{"compound": "B1 InP", "system": "Al_In center, 1/16 substitution", "method": "GGA-PBEsol", "substitution energy [eV]": -0.51}
{"compound": "YSiO", "space_group": "R-3m", "system": "As_Si center, 1/14 substitution", "method": "r2SCAN+SOC", "remark": "doubtful: it includes the strain energy of another functional's geometry", "substitution energy [eV]": 0.38}
{"compound": "SrPt2CuSi2", "space_group": "P-3m1", "system": "Pb_Si center, 1/8 substitution", "method": "r²SCAN", "substitution energy [eV]": 1.31}
{"compound": "Ca2Rh3Pt", "space_group": "R-3m", "system": "Co substituting for Rh, 1 in 12", "method": "r²SCAN", "substitution energy [eV]": 0.47}